Computed values

- gallium(III) nitride, scandium–vacancy defect pair (Sc_Ga–V_N), charge -1, spin 1, about Cs symmetry, nucleus: Sc with 3 N at 2.11 to 2.13 Å, part of the defect and with the most spin: PBEsol on HSE06 geometries (remark: transition-metal guests' couplings missed their lab check; the ground state is unsure; the orbital term is left out, and may be large) isotropic ⁴⁵Sc hyperfine coupling a 0.04 MHz, axial ⁴⁵Sc hyperfine coupling b (A∥ = a + 2b) -4.83 MHz